| Compound | System | Method | Remark | Molecular adsorption energy (negative if bound) [eV] |
|---|---|---|---|---|
| a-SiO$_{2}$ with an OH site density of 4.1 sites/nm² | dicarbonyl(cyclopentadienyl)(ethyl)ruthenium adsorbed on a full inhibitor layer of bis(dimethylamino)dimethylsilane (bound by SiMe2(NMe2)2 + H* → SiC4H12N* + C2H7N; 2.1 per nm²), less one molecule per cell,, 1.45 nm² cell | rev-vdW-DF2//r2SCAN+rVV10 | not checked against measurements; one patch of a glass that a learned potential made; the reference layer relaxed to a lower form; the slab has a lower form | -0.72 |